{"formula": "ScGe2TaO6", "sg": "No. 225", "case": "at 3 GPa", "xc": "PBE", "remark": "doubtful", "harmonic average of the effective mass of holes over crystal directions [m₀]": 1.629}
{"formula": "Cd2BeS2Se", "sg": "No. 156", "xc": "PBE", "volume [Å³ per atom]": 23.2}